{"compound": "layered alpha-LiAlO2", "system": "uniaxially strained by +1% along [0001], zero transverse strain", "method": "GW (G₀W₀@PBE)", "computed band gap [eV]": 9.22}
{"compound": "ilmenite LiNbO3", "method": "r2SCAN0", "computed band gap [eV]": 6.58, "experimental value": "LiNbO3 (phase not stated): band gap 4.19 eV (6 K, indirect, optical absorption)"}
{"compound": "L12 LuAl3", "system": "lattice fixed to that of LuGa3", "method": "PW91", "computed band gap [eV]": 0.00, "experimental value": "unstrained LuAl3 (Pm-3m): band gap 0 eV (a metal, no gap)"}
{"compound": "BePb3S3Se", "space_group": "R3m", "method": "HSE06", "computed band gap [eV]": 0.91}